- one Si atom on free-standing graphene with a single C vacancy whose 3 rim atoms are replaced by N, translocation transition state: rev-vdW-DF2 on r²SCAN+rVV10 geometries total spin magnetic moment 0.79 μ_B
- GaN, gallium-site magnesium neighboring gallium-site manganese, charge +1, spin 1, about Cs symmetry, nucleus: Mn with 4 N at 1.76 to 1.82 Å, part of the defect and with the most spin: HSE (remark: not checked against measurements) ⁵⁵Mn quadrupole coupling constant CQ 8.72 MHz, electric field gradient asymmetry parameter 0.47
- bilayer of MoSiGeN4 (N-Si-N-Mo-N-Ge-N from the bottom) on MoSiGeN4 (N-Ge-N-Mo-N-Si-N from the bottom) in AbBcBbA CbBaBbC stacking, anion positions in capital letters, lowest atomic plane first: r²SCAN+rVV10 (remark: not checked against measurements) relative stacking energy, referenced to AbBcBbA BaAcAaB 49.41 meV per unit cell, interlayer distance between facing atomic planes 3.126 Å, in-plane rigid-layer mode frequency 8.8 cm^-1, rigid-layer breathing mode frequency 28.8 cm^-1
- amorphous phase of In-Ga-Zn-O with 1:1:2 cation stoichiometry, O atom (bonded to 2 In, 1 Ga and 1 Zn; to 1 In, 1 Ga and 1 Zn without the defect; 3.80 Å from the defect) at interstitial H (charge -1; as a hydroxyl; nearest metals Zn at 2.4 Å, In at 2.6 Å, In at 2.7 Å, Ga at 2.9 Å and Zn at 2.9 Å): r²SCAN (remark: such values missed their lab check; a learned potential made the glass; it may ionize in a larger cell; metals trap two of the electrons, and in HSE06 such forms are almost never as stable as charge +1; includes a lasting rearrangement of the glass) oxygen-17 quadrupolar coupling C_Q 2.90 MHz, quadrupolar asymmetry parameter ηQ 0.89
- ScAl7N8 [Cm], interstitial argon atom, ordered alloy: r²SCAN with HSE06 band edges (remark: the carriers may be the host's own; a lower state may be missing; a charge may not be stable; not converged with the cell's size) zero-phonon line energy E_ZPL for capture of an electron by the defect with charge +1 3.42 eV, Franck–Condon shift for electron capture at charge +1 1.00 eV, mean phonon energy ħω for electron capture at q = +1 75 meV, lower bound on the Huang–Rhys factor S for electron capture in charge state +1 13.4, classical electron capture barrier for charge state +1 1.46 eV, PL FWHM (300 K, electron capture, initial charge +1) 0.68 eV
- HfZrO4 [Pc], hafnium-site aluminum neighboring oxygen-site fluorine, polar orthorhombic phase, Hf and Zr in alternate (001) planes, charge +1, spin 1/2, on the O site with 2 Hf and 1 Zr at a mean 2.11 Å, about C1 symmetry, nucleus: O with 2 Zr at 2.04 to 2.16 Å and 1 Hf at 2.05 Å, 2.7 Å from the atom with the most spin: r²SCAN on HSE06 geometries (remark: a lower, rearranged state exists) eQV_zz/h at the ¹⁷O nucleus -1.66 MHz, spin density integrated over the atom's Voronoi cell 0.051 electrons
- O vacancy with added F near the SiO2/Si(001) interface (model 3), 5.6 angstroms inside the SiO2 (amorphous) from interface 1: HSE (remark: one site in one model; not checked against measurements) passivation energy relative to F2 molecules (negative if exothermic) with the Fermi level at Si midgap -4.06 eV, E(products) − E(reactants) for passivation by HF yielding 1/2 H2, with εF at silicon midgap -1.15 eV
- a free-standing (001) film of 10 cation layers cut from rutile (P42/mnm) TiO2, 2×2 cell, with 4 HF taken up on each face per 84 Å² cell: one-shot HSE06 on r²SCAN+rVV10 orbitals and geometries (remark: not checked against measurements; sensitive to the arrangement of H) ionization potential change ΔI compared with the bare slab (bulk valence band top to vacuum level, both faces averaged) 1.56 eV
- NbN [P-6m2], Ta solute, element-rich limits at μi = μi(pure element) or where a vacancy formation energy reaches zero, other compounds neglected: r²SCAN (remark: not checked against measurements; the whole cell distorts, so it may depend on the cell's size; this route is in doubt) equilibrium activation energy for diffusion by the interstitial mechanism, relative to its most stable site (Nb-rich limit) 14.28 eV, equilibrium activation energy for diffusion by the interstitial mechanism, relative to its most stable site (N-rich limit) 16.93 eV
- the gas-phase dissociative electron attachment e⁻ + PdCl2(cod) → PdCl(cod) + Cl⁻, cod: 1,5-cyclooctadiene: ωB97M-V//ωB97X-D3(BJ) (remark: not checked against measurements) thermochemical threshold Eth(0 K) -0.77 eV
- CCH2CH2C adsorbed on Ir(111) precovered with 3.9 N per nm², 1.03 nm² cell: optB88-vdW//rev-vdW-DF2 (remark: the same calculation in rev-vdW-DF2 missed its lab check on clean surfaces) formation energy relative to CH4(g) and H2(g) 3.55 eV, change in adsorbate binding energy from the clean surface (positive = weakened, negative = strengthened) 0.78 eV
- diffusion of the Ir self-interstitial along the coincidence interface of IrAl(110) with O-terminated α-quartz SiO2(0001), 10:6 coincidence cell, rotation angle 0°, SiO2 strained by 1.4% and -0.6%: r²SCAN (remark: this method missed its lab check; an idealized interface; metastable, as the host can rebuild around the defect) Em along [001] 1.67 eV, Em along [1-10] 1.54 eV, lowest-direction migration energy relative to bulk 0.89 eV, migration barrier in the easiest direction minus the bulk's, plus the segregation energy -5.89 eV
- amorphous oxide of In and Ga in the atomic ratio 3:1, O atom (bonded to 4 In; 3.83 Å from the defect) at interstitial H (charge +1; as a hydroxyl; nearest metals In at 2.5 Å, In at 2.7 Å, In at 2.9 Å, In at 3.0 Å and In at 3.1 Å): r²SCAN (remark: not checked against measurements; a learned potential made the glass; without the cell's charged background, about 0.2 eV higher per unit of positive charge; with the core hole its sign may differ) O 1s binding energy shift without final-state effects, relative to the O average in the defect-free film 0.21 eV, O 1s binding energy shift without final-state effects, relative to the same atom in the absence of the defect 0.12 eV
- MgZnSe2 [P-4m2], zinc-site palladium, ordered alloy: HSE (remark: a charge may not be stable) minimum stable charge state -2 e
- reaction CoCp2* → Co(cyclo[CCHCHCHCH])(Cp)* + H* on Co/Si-terminated CoSi(100) precovered with 5.1 CH3 per nm², simulation cell of 1.56 nm² in the surface plane: harmonic transition-state theory on optB88-vdW//rev-vdW-DF2 (remark: the same calculation in rev-vdW-DF2 missed its lab check on clean surfaces' barriers; may be too fast, as any rise to the separated fragments isn't counted) decadic logarithm of the forward rate coefficient in s⁻¹ at 200 °C 12.1, decadic logarithm of the forward rate coefficient in s⁻¹ at 300 °C 12.2, decadic logarithm of the forward rate coefficient in s⁻¹ at 400 °C 12.4
- Zr-site co-substituted SrZrO3 perovskite (1 Y + 1 Ta, 8-f.u. cell), lowest-energy arrangement found, stress-free, space group P-1, pseudocubic axes with a ≤ b ≤ c, single domain at 0 K, clamped strain: GGA-PBEsol (remark: the same calculation in r2SCAN+rVV10 missed its lab check) lowest eigenvalue of ε(0) 34.2, middle eigenvalue of the static dielectric tensor 45.2, largest eigenvalue of the static dielectric tensor 50.9
- Pb on Cu sites at the Σ9 (221)[1-10] STGB in fcc Cu, one Pb atom per 0.39 nm² of GB area, tension normal to the GB at 0 K, lateral lattice parameters fixed, 80-site bicrystal, minimum width 5.1 Å, GB spacing 12 Å, strain relative to the length of the clean bicrystal: r²SCAN (remark: not fully relaxed) largest inscribed sphere radius at 18% strain, with atoms treated as points 3.2 Å, largest lateral slip between neighbouring atoms at 18% strain 2.9 Å
- CH3 surface species on the silicon termination of C54-TiSi2(111) with CH3CH(CH3)O preadsorbed at an areal density of 4.4 nm⁻², simulation cell of 1.36 nm² in the surface plane: rev-vdW-DF2 (remark: the surface itself rearranges; the layer rearranges into a higher form than its reference, and a lower one may exist; an adsorbed state may be short-lived; the layer has a lower arrangement that the search missed; the search may have missed a lower arrangement of the layer) adsorbate net charge from Bader charge analysis -0.68 e, ΔWF on adsorption -0.13 eV, highest adsorbate normal-mode frequency (harmonic approximation) 3053 cm^-1
- InAl3As4 [P-43m], interstitial Cr, an ordered alloy: DD-RSH-CAM (remark: a lower state may be missing; a charge may not be stable; this method missed its lab check) highest stable charge state 2 e
- anion-substituted WZ GaN ([P] = 2.08% of anions), Ga48PN47 cell at zero stress, uniform ferroelectric switching through the h-BN-like structure: r²SCAN (remark: not checked against measurements) switching barrier Eb 497.1 meV per formula unit, relative energy of the reversed state (initial state = 0, dopants not redistributed) 0.0 meV per formula unit, half the switched polarization along c 132.4 μC/cm²
- the reaction CH2NH* → CH2* + NH* on Al-terminated Ni2Al3(10-11): RPBE//rev-vdW-DF2 (remark: not checked against measurements) reaction energy for separately adsorbed reactants and products -0.79 eV
- reaction AlI3* → AlI2* + I* on Al-terminated γ-TiAl(110) precovered with 8.8 CH3 per nm², simulation cell of 1.37 nm² in the surface plane: optB88-vdW//rev-vdW-DF2 (remark: the same calculation in rev-vdW-DF2 missed its lab check on clean surfaces' barriers; the layer has a lower arrangement that the search missed; the barrier may be too high, as the path starts above the reactants' lowest state; the saddle has no imaginary mode on a rigid slab; the surface itself rearranges; the search may have missed a lower arrangement of the layer; may include a further rebuilding of the surface; the layer is metastable) ETS − E(gas-phase reactant) -0.03 eV
- Ag solute at the (21-31) twin boundary in hexagonal close-packed Ru, Γ = 1/0.93 atoms/nm²: r²SCAN (remark: not checked against measurements; the host has moments that may be an artifact) segregation energy to the free surface, referenced to a substitutional solute in bulk Ru, most favourable site on either fracture surface (negative favours segregation) -2.58 eV
- [1-10]-axis Σ11 (113) symmetric tilt CSL boundary with manganese solute atoms in body-centred cubic molybdenum, solute coverage 1.01 atoms/nm²: r²SCAN (remark: this method missed its lab check) E_seg at the most stable site (reference: most stable site in bulk Mo, negative = bound) -0.69 eV